DFT results

Measurements on YB6 (Pm-3m) find a = 4.1 Å (cubic). yttrium hexaboride in No. 221 was studied in r²SCAN, where its unit cell dimension a equals 4.090 Å.

A neutral nitrogen monovacancy (VN) (next to 6 Zr) in Hf2Zr2CN3 in No. 166 (32-atom supercell, elemental reference states) was studied in PBEsol (remark: doubtful), where its ΔE_f equals 3.56 eV.